First-principles data

Q: What does PBEsol give for a neutral W vacancy (site 1 of 3) in VWN2 (space group P3m1) (48-atom cell)?
A: The density of states within about 0.4 eV of the Fermi level is 0.384 states/eV per atom.

Q: What does PBEsol give for Sn_Bi in tetragonal AgBiSTe (space group P4/nmm) (substitution level 1/8)?
A: The density of states within about 0.4 eV of the Fermi level is 0.363 states/eV per atom.

Q: What does mBEEF give for V_Cu⁰ in cubic TiIrCuAl intermetallic (space group F-43m) (simulation box of 32 atoms)?
A: The density of states within about 0.4 eV of the Fermi level is 0.647 states/eV per atom.

Task: estimate the r²SCAN result for V_Ni⁰ in hexagonal YPt3Ni2 intermetallic (space group P6/mmm) (simulation box of 36 atoms).
Answer: density of states within about 0.4 eV of the Fermi level 0.825 states/eV per atom

Q: What does r2SCAN+rVV10 give for tetragonal MgYSn2 intermetallic (space group I-42m)?
A: The density of states within about 0.4 eV of the Fermi level is 0.246 states/eV per atom.

Q: What does HSE06 give for Re_Mo (site 1 of 2) in hexagonal Mo2Ir3Co3 intermetallic (space group P-6m2) (substitution level 1/6)?
A: The density of states within about 0.4 eV of the Fermi level is 0.360 states/eV per atom, the spin polarisation near the Fermi level is 2.01 %, the net spin moment of the cell is 13.72 μB and the largest spin moment on one atom is 1.929 μB.

Q: What does r²SCAN give for cubic Cs2CoF6 (cesium cobalt fluoride) (space group Fm-3m)?
A: The density of states within about 0.4 eV of the Fermi level is 0.114 states/eV per atom, the spin polarisation near the Fermi level is -17.95 % and the largest spin moment on one atom is 3.451 μB.

Q: What does r2SCAN+SOC give for Mg4Pt5Al (space group P4/mmm)?
A: The density of states within about 0.4 eV of the Fermi level is 0.239 states/eV per atom.

Task: estimate the HSE03 result for Si_Ta⁰ in orthorhombic ZrTiTa2Si8 (zirconium titanium tantalum silicide) (space group Amm2) (simulation box of 36 atoms).
Answer: density of states within about 0.4 eV of the Fermi level 0.321 states/eV per atom

Q: What does MS1 give for monoclinic Sn3Si2 (tin silicide) (space group Cm)?
A: The density of states within about 0.4 eV of the Fermi level is 0.114 states/eV per atom.

Task: estimate the r2SCAN+SOC result for Ge_Al (7-fold site) in rhombohedral Mg3Ag2Al7 intermetallic (space group R-3m) (substitution level 1/28) (remark: doubtful).
Answer: density of states within about 0.4 eV of the Fermi level 0.313 states/eV per atom

Q: What does LDA give for S substituting for As in In2AsSb (space group P4/nmm) (1 in 8)?
A: The density of states within about 0.4 eV of the Fermi level is 0.393 states/eV per atom.

Task: estimate the OFR2 result for Cu_Pt⁰ in orthorhombic Pt2Cu5Ge (platinum copper germanide) (space group Pbam) (simulation box of 32 atoms).
Answer: density of states within about 0.4 eV of the Fermi level 0.341 states/eV per atom

Q: What does r²SCAN give for a neutral Mo-on-Ta antisite (next to 1 Mo, 2 Ta and 5 W) in Ta2W4Mo (space group Cm) (28-atom cell)?
A: The density of states within about 0.4 eV of the Fermi level is 0.403 states/eV per atom.

Q: What does HSEsol give for rhombohedral KPtF6 (potassium platinum fluoride) (space group R-3m) (remark: doubtful: the run may have ended in a false, metastable or unconverged electronic or spin state)?
A: The density of states within about 0.4 eV of the Fermi level is 0.639 states/eV per atom.

Q: What does HSE06 give for V_La⁰ in tetragonal SrCa2LaRu intermetallic (space group P4/mmm) (simulation box of 30 atoms)?
A: The density of states within about 0.4 eV of the Fermi level is 0.716 states/eV per atom.

Task: estimate the HSE06 result for Al_B in tetragonal B2Fe5Si (space group I4/mcm) (substitution level 1/8).
Answer: density of states within about 0.4 eV of the Fermi level 0.281 states/eV per atom, spin polarisation near the Fermi level -28.72 % and largest spin moment on one atom 2.927 μB

Task: estimate the TM result for tetragonal RuPtNi3Al5 intermetallic (space group P4mm).
Answer: density of states within about 0.4 eV of the Fermi level 0.421 states/eV per atom

Q: What does r²SCAN give for hexagonal Ge2Pd3Pt3Si (space group P-6)?
A: The density of states within about 0.4 eV of the Fermi level is 0.212 states/eV per atom.

Task: estimate the GAM result for Li_Pd (site 1 of 4) in tetragonal CrPd9Ag2 intermetallic (space group P4/mmm) (substitution level 1/18) (remark: not the ground state).
Answer: density of states within about 0.4 eV of the Fermi level 0.980 states/eV per atom, spin polarisation near the Fermi level 25.89 %, net spin moment of the cell 6.372 μB and largest spin moment on one atom 3.240 μB

Q: What does optB86b-vdW give for orthorhombic CaCu2GaGe (calcium copper gallium germanide) (space group Imm2)?
A: The density of states within about 0.4 eV of the Fermi level is 0.375 states/eV per atom.

Task: estimate the PBEsol result for Fe7Ni (space group I4/mmm).
Answer: density of states within about 0.4 eV of the Fermi level 1.079 states/eV per atom, spin polarisation near the Fermi level -5.81 % and largest spin moment on one atom 2.465 μB

Task: estimate the optB88-vdW result for trigonal Sc3CuZn3Si2 (scandium copper zinc silicide) (space group P31m).
Answer: density of states within about 0.4 eV of the Fermi level 0.327 states/eV per atom

Q: What does r2SCAN+SOC give for Zn_Al (next to 8 Al, 2 Nb, 1 Ta and 1 W) in orthorhombic TaNbWAl9 intermetallic (space group Fmm2) (substitution level 1/27)?
A: The density of states within about 0.4 eV of the Fermi level is 0.244 states/eV per atom.